Within RS-DDH, a neutral Vac_Cl center in cubic K2SCl6 in Fm-3m (36-atom cell) is found to have a calculated largest Eg near the Fermi energy of 2.802 eV, a calculated electronic gap between occupied and empty levels of 2.802 eV, a net μ_spin per cell of 1 μB and a maximum local spin moment of 0.369 μB.